DFT results

We ran DFT (r2SCAN) on Sc4W2Zn3C3 [C2/c] and found that its distance between the nearest tungsten and carbon atoms is 2.03 Å, its distance between the nearest scandium and carbon atoms is 2.28 Å and its shortest Zn–Zn bond length is 2.51 Å.